Mg5CuZn (P4/mmm, tetragonal) by r2SCAN => ħω_p 6.95 eV, r.m.s. Fermi speed 10.4 ×10⁵ m/s, resistivity–mean free path product (ρλ) 11.0 ×10⁻¹⁶ Ω m², minimum unscreened plasma frequency 6.66 eV, largest principal value of ωp 7.09 eV, electrical resistivity times electron mean free path (ρ·λ) for transport along the best axis 10.6 ×10⁻¹⁶ Ω m²
InCrSn2Cl8 (P-1, triclinic) by r2SCAN+U+rVV10 => hole effective mass at 22 degrees from the direction perpendicular to the ab plane 0.69 m0, hole mass 28° off [110] 8.0 m0, hole effective mass at 19 degrees from the crystallographic a direction 21 m0
K3EuSi3O8(OH)2 (Pnma, orthorhombic) by r2SCAN => 1s orbital population per H atom (occupied states) 0.4, normalized first moment of the occupied H 1s projected density of states about the VBM -6.88 eV, 3p orbital population per Si atom (occupied states) 0.9, normalized first moment of the occupied Si 3p projected density of states about the VBM -4.42 eV, 2p orbital population per O atom (occupied states) 5.1, normalized first moment of the occupied O 2p projected density of states about the VBM -2.80 eV
PdPtTeO6 (P-31c, trigonal) by r2SCAN => effective mass of electrons in the (001) plane 1.3 m0, electron effective mass along the c axis 2.5 m0
MgBr2 (P-3m1, trigonal) by r2SCAN+rVV10 shifted to the HSE06 gap => long-wavelength index of refraction 1.84, electronic part of the relative permittivity (εel) 3.40, 589 nm refractive index 1.88, long-wavelength birefringence 0.025, birefringence at 589 nm 0.028, Abbe number Vd 38
RbLiGe2Cl6 (C2/c) by r2SCAN+rVV10 => formation energy per atom -1.44 eV atom⁻¹
Y2ScTe3 (Immm) by r2SCAN+rVV10 => real part of the dielectric constant at a wavelength of 633 nm -2.0, optical dielectric constant (imaginary part, 633 nm) 2.9
La6RhGe2 (P-62m, hexagonal) by r2SCAN => magnetization 0.031 T, electron spin polarisation at εF 25 %
C38H22Br2N2O6Zn (P-1, triclinic) by r2SCAN+rVV10 => nearest-neighbour bond length d(H–C) 1.08 angstrom, nearest-neighbour bond length d(C–O) 1.23 angstrom, nearest-neighbour bond length d(N–C) 1.34 angstrom, C–C nearest-neighbor distance 1.37 angstrom, nearest-neighbour bond length d(C–Br) 1.90 angstrom, nearest-neighbour bond length d(Zn–O) 2.04 angstrom
La4BiNS2 (Cmcm) by r2SCAN+rVV10 => N(EF) with SOC 0.46 per eV per atom
SrFe2Ga9 (P6/mmm) by r2SCAN => real part of the dielectric constant at a wavelength of 633 nm 19, optical dielectric constant (imaginary part, 633 nm) 37
BaAg10Zn2 (Fmmm) by r2SCAN (remark: metallic, and in good metals electrons carry most of the heat) => B/G 3.92, longitudinal sound velocity vL 3.38 km/s, shear wave velocity 1.48 km/s, average elastic wave velocity vm 1.67 km/s, Debye temperature 185 K, minimal lattice thermal conductivity (k_min) 0.49 W/m·K